formula	case	functional	remark	result
freestanding (-101)-oriented monoclinic HfO2 (P21/c) thin film with a thickness of 8 cation layers	with 1 NH3 taken up on each face per 35 Å² cell	LDA on r2SCAN+rVV10 geometries	not checked against measurements	surface energy (mean of both faces, relative to the crystal and free NH3 at 0 K) 1.0 J/m²; energy relative to the bulk monoclinic (P21/c) phase and free NH3 at 0 K 272.4 meV per cation; energy change from the bare film (per NH3 taken up, negative if favorable) -1.531 eV
freestanding (-111)-oriented monoclinic Hf0.5Zr0.5O2 (P21/c) thin film with a thickness of 5 cation layers	Hf and Zr in alternate planes, with 4 × (O replaced by 2 F) on each face per 44 Å² cell	PBEsol on r2SCAN+rVV10 geometries	not checked against measurements	surface energy (mean of both faces, relative to the crystal and free HF and H2O at 0 K) -0.9 J/m²; energy relative to the bulk monoclinic (P21/c) phase and free HF and H2O at 0 K -254.2 meV per cation; energy change from the bare film (per O replaced by 2 F, taking up HF and giving off H2O, negative if favorable) -1.409 eV; magnitude of the difference between its faces' vacuum levels 0.05 eV
freestanding ZrO2 membrane with (110) faces and 6 cation layers, derived from the tetragonal P42/nmc polymorph	indexed on a 3.6 × 3.6 × 5.2 Å cell, with 2 × (O replaced by NH) on each face per 26 Å² cell	r2SCAN on r2SCAN+rVV10 geometries	not checked against measurements; it may have no barrier to the lower form; only metastable	surface energy (mean of both faces, relative to the crystal and free NH3 and H2O at 0 K) 3.0 J/m²; energy relative to the bulk monoclinic (P21/c) phase and free NH3 and H2O at 0 K 912.8 meV per cation; energy change from the bare film (per O replaced by NH, taking up NH3 and giving off H2O, negative if favorable) 0.952 eV